Computed values

Task: estimate the DFT (r2SCAN) result for Ir3Sn7 (space group Im-3m).
Answer: bulk modulus 129 GPa

Q: What does DFT (r2SCAN) give for Gd3Sc5O12 (space group Ia-3d)?
A: The bulk modulus is 145 GPa.

Q: What does DFT (r2SCAN) give for rhombohedral lanthanum oxyfluoride (space group R-3m)?
A: The bulk modulus is 119 GPa.

Task: estimate the DFT (r2SCAN) result for tetragonal Dy2MgSi2 (space group P4/mbm).
Answer: bulk modulus 83 GPa

Q: What does r²SCAN+rVV10 give for tetragonal GaInTe4Tl2 (space group I-42m)?
A: The bulk modulus is 28 GPa.

Q: What does DFT-PBEsol give for TbCu2In (space group Fm-3m)?
A: The bulk modulus is 99 GPa.

Task: estimate the r²SCAN+rVV10 result for monoclinic BaCuSiTe3 (space group Pc).
Answer: bulk modulus 27 GPa

Q: What does DFT-PBEsol give for monoclinic Hf6N5 (space group C2/m)?
A: The bulk modulus is 250 GPa.

Task: estimate the DFT (r2SCAN) result for KLaTiNbO6 (space group F-43m).
Answer: bulk modulus 191 GPa

Task: estimate the DFT (r2SCAN) result for trigonal C3HfTi2 (space group P-3m1).
Answer: bulk modulus 253 GPa

Task: estimate the DFT (r2SCAN) result for tetragonal AuOSc3 (space group I4/mcm).
Answer: bulk modulus 121 GPa

Task: estimate the r²SCAN+U result for Cu3MgAs4O14 (space group P1).
Answer: bulk modulus 74 GPa

Task: estimate the DFT (r2SCAN) result for orthorhombic Nb5W (space group Cmmm).
Answer: bulk modulus 194 GPa

Q: What does r²SCAN+rVV10 give for Te2Se (space group P63mc)?
A: The bulk modulus is 28 GPa.

Q: What does DFT (r2SCAN) give for orthorhombic AlHgSr (space group Pnma)?
A: The bulk modulus is 46 GPa.

Q: What does DFT (r2SCAN) give for orthorhombic HgS4Zn3 (space group Pmn2_1)?
A: The bulk modulus is 73 GPa.

Q: What does DFT (r2SCAN) give for triclinic lithium cadmium borate (LiCdBO3) (space group P-1)?
A: The bulk modulus is 87 GPa.

Q: What does r²SCAN+rVV10 give for PbHo5Te4 (space group I4/m)?
A: The bulk modulus is 69 GPa.

Task: estimate the DFT (r2SCAN) result for rhombohedral Ni7Ti6 (space group R-3m).
Answer: bulk modulus 179 GPa

Q: What does DFT (r2SCAN) give for orthorhombic GaO6Sc3 (space group Cmc2_1)?
A: The bulk modulus is 173 GPa.

Q: What does r²SCAN+rVV10 give for monoclinic LiS2Si (space group P2/m)?
A: The bulk modulus is 43 GPa.

Q: What does DFT (r2SCAN) give for Ti2CrB2 (space group P4/mbm)?
A: The bulk modulus is 209 GPa.

Task: estimate the r²SCAN+U result for Cr2F5 (space group C2/c).
Answer: bulk modulus 48 GPa

Task: estimate the r²SCAN+rVV10 result for CaAl2Ge2O8 (space group P-1).
Answer: bulk modulus 83 GPa

Q: What does DFT-PBEsol give for orthorhombic lanthanum monogermanide (LaGe) (space group Cmcm)?
A: The bulk modulus is 67 GPa.

Task: estimate the r²SCAN+D4 result for monoclinic Pt3Se4 (space group C2/m).
Answer: bulk modulus 56 GPa

Q: What does DFT (r2SCAN) give for Sc2UO6 (space group P42/mnm)?
A: The bulk modulus is 170 GPa.

Q: What does DFT (r2SCAN) give for triclinic MnH6C2P2O6 (space group P-1)?
A: The bulk modulus is 54 GPa.

Task: estimate the r²SCAN+rVV10 result for Lu2AgHg (space group Fm-3m).
Answer: bulk modulus 87 GPa

Q: What does DFT (r2SCAN) give for orthorhombic FePV (space group Pnma)?
A: The bulk modulus is 226 GPa.

Q: What does r²SCAN+rVV10 give for HgZn2S3 (space group Fdd2)?
A: The bulk modulus is 74 GPa.

Q: What does r²SCAN+rVV10 give for rhombohedral AsBi3Te6 (space group R3m)?
A: The bulk modulus is 30 GPa.